Calculations on Ge₃Si (space group P4̄m2) with MACE-MPA-0 (machine-learned potential) yield an elastic stiffness constant C44 of 54.44 GPa, a Poisson's ratio (Voigt–Reuss–Hill average) of 0.261, a hardness (Vickers, empirical estimate) of 6.568 GPa, a longitudinal wave velocity of the polycrystalline aggregate of 5.434 km/s, a transverse wave speed cT in a polycrystalline solid of 3.092 km/s and an elastic Debye temperature θD of 362.8 K.

Calculations on PdPtNi6 (space group P4/mmm) with EAM (force field) yield an elastic stiffness constant C44 of 99.23 GPa.

With PBE, we obtain for platinum (space group Fm3̄m) an elastic stiffness constant C44 of 65.57 GPa. When Pt (Fm-3m) is measured, the C44 is 76.5 GPa (fcc).

Calculations on NbTiBa₂O₆ (space group P4/mmm) with MACE-MPA-0 (machine-learned potential) yield an elastic stiffness constant C44 of 85.17 GPa.

Calculations on Mg₂PBr (space group R3̄m) with MACE-MPA-0 (machine-learned potential) yield an elastic stiffness constant C44 of 10.43 GPa.

Calculations on ZnSc2PbO6 (space group P-6m2) with SevenNet-l3i5 (machine-learned potential) yield an elastic stiffness constant C44 of 55.30 GPa.

Calculations on NiRuSi₄ (space group R3̄m) with PET-OMat-S (machine-learned potential) yield an elastic stiffness constant C44 of 36.71 GPa, a Poisson's ratio (Voigt–Reuss–Hill average) of 0.401, a longitudinal wave velocity of the polycrystalline aggregate of 6.060 km/s, a transverse wave speed cT in a polycrystalline solid of 2.464 km/s and an elastic Debye temperature θD of 341.9 K.

Calculations on MoRe₂O₉ (space group P4/mmm) with CHGNet 0.3.0 (machine-learned potential) yield an elastic stiffness constant C44 of 47.71 GPa, a Poisson's ratio (Voigt–Reuss–Hill average) of 0.290, a longitudinal wave velocity of the polycrystalline aggregate of 7.265 km/s, a transverse wave speed cT in a polycrystalline solid of 3.950 km/s and an elastic Debye temperature θD of 546.4 K.

With PET-OMat-S (machine-learned potential), we obtain for Al₂AsSb (space group P4̄m2) an elastic stiffness constant C44 of 41.87 GPa, a Poisson's ratio (Voigt–Reuss–Hill average) of 0.260, a hardness (Vickers, empirical estimate) of 4.946 GPa, a longitudinal wave velocity of the polycrystalline aggregate of 5.099 km/s, a transverse wave speed cT in a polycrystalline solid of 2.903 km/s and an elastic Debye temperature θD of 321.1 K.

With EAM (force field), we obtain for Cu₃Ni₃Co₂ (space group P4mm) an elastic stiffness constant C44 of 95.36 GPa, a Poisson's ratio (Voigt–Reuss–Hill average) of 0.306, a longitudinal wave velocity of the polycrystalline aggregate of 5.161 km/s, a transverse wave speed cT in a polycrystalline solid of 2.727 km/s and an elastic Debye temperature θD of 404.2 K.

With SevenNet-l3i5 (machine-learned potential), we obtain for Li₂KAsO₄ (space group I4̄2m) an elastic stiffness constant C44 of 29.57 GPa, a Poisson's ratio (Voigt–Reuss–Hill average) of 0.260, a longitudinal wave velocity of the polycrystalline aggregate of 5.388 km/s, a transverse wave speed cT in a polycrystalline solid of 3.067 km/s and an elastic Debye temperature θD of 430.2 K.

With SevenNet-l3i5 (machine-learned potential), we obtain for Al2ScLuO6 (space group P3m1) an elastic stiffness constant C44 of 30.25 GPa, a Poisson's ratio (Voigt–Reuss–Hill average) of 0.260, a longitudinal wave velocity of the polycrystalline aggregate of 5.354 km/s, a transverse wave speed cT in a polycrystalline solid of 3.049 km/s and an elastic Debye temperature θD of 441.7 K.

With MACE-MPA-0 (machine-learned potential), we obtain for Al₅Ni₂IrRu₂ (space group P4mm) an elastic stiffness constant C44 of 111.2 GPa.

With PET-OMAD-S (machine-learned potential), we obtain for In₂Sc₃N₅ (space group I4/mmm) an elastic stiffness constant C44 of 126.0 GPa, a Poisson's ratio (Voigt–Reuss–Hill average) of 0.234, a longitudinal wave velocity of the polycrystalline aggregate of 7.537 km/s, a transverse wave speed cT in a polycrystalline solid of 4.442 km/s and an elastic Debye temperature θD of 645.0 K.

With PET-OMAD-S (machine-learned potential), we obtain for ZnMgSe₂ (space group R3m) an elastic stiffness constant C44 of 15.49 GPa.

With PET-OMat-S (machine-learned potential), we obtain for PtRuHfSi₂ (space group I4̄m2) an elastic stiffness constant C44 of 68.30 GPa, a Poisson's ratio (Voigt–Reuss–Hill average) of 0.314, a longitudinal wave velocity of the polycrystalline aggregate of 5.239 km/s, a transverse wave speed cT in a polycrystalline solid of 2.727 km/s and an elastic Debye temperature θD of 363.1 K.

With rigid-ion Morse (force field), we obtain for CoMgO₂ (space group R3m) (remark: not the ground state) an elastic stiffness constant C44 of 27.63 GPa, a Poisson's ratio (Voigt–Reuss–Hill average) of 0.379, a longitudinal wave velocity of the polycrystalline aggregate of 6.386 km/s, a transverse wave speed cT in a polycrystalline solid of 2.817 km/s and an elastic Debye temperature θD of 412.8 K.

With SevenNet-0 (machine-learned potential), we obtain for CuAgInGaO4 (space group P3m1) an elastic stiffness constant C44 of 13.29 GPa.

Calculations on Ni2MgGe (space group Fm-3m) with PBEsol yield an elastic stiffness constant C44 of 74.29 GPa, a Poisson's ratio (Voigt–Reuss–Hill average) of 0.359, a longitudinal wave velocity of the polycrystalline aggregate of 5.327 km/s, a transverse wave speed cT in a polycrystalline solid of 2.501 km/s and an elastic Debye temperature θD of 362.1 K.

Calculations on In₆P₃As₂Sb (space group P4̄m2) with SevenNet-l3i5 (machine-learned potential) yield an elastic stiffness constant C44 of 28.86 GPa, a Poisson's ratio (Voigt–Reuss–Hill average) of 0.283, a hardness (Vickers, empirical estimate) of 3.676 GPa, a longitudinal wave velocity of the polycrystalline aggregate of 4.009 km/s, a transverse wave speed cT in a polycrystalline solid of 2.206 km/s and an elastic Debye temperature θD of 237.9 K.

With PET-OMat-S (machine-learned potential), we obtain for ZrMoN2 (space group P-6) an elastic stiffness constant C44 of 137.0 GPa, a Poisson's ratio (Voigt–Reuss–Hill average) of 0.288, a longitudinal wave velocity of the polycrystalline aggregate of 7.575 km/s, a transverse wave speed cT in a polycrystalline solid of 4.130 km/s and an elastic Debye temperature θD of 602.0 K.

With MACE-MPA-0 (machine-learned potential), we obtain for InGaP2 (space group R3m) (on the lattice of InGaAs2) an elastic stiffness constant C44 of 26.81 GPa, a Poisson's ratio (Voigt–Reuss–Hill average) of 0.214, a longitudinal wave velocity of the polycrystalline aggregate of 4.580 km/s, a transverse wave speed cT in a polycrystalline solid of 2.764 km/s and an elastic Debye temperature θD of 303.9 K.

Calculations on Sn₂ZrAg₂Sr (space group R3m) with MACE-MPA-0 (machine-learned potential) yield an elastic stiffness constant C44 of 21.06 GPa.

Calculations on MoTa₃O₆ (space group R3) with PET-OMat-S (machine-learned potential) yield an elastic stiffness constant C44 of 126.6 GPa and a Poisson's ratio (Voigt–Reuss–Hill average) of 0.426.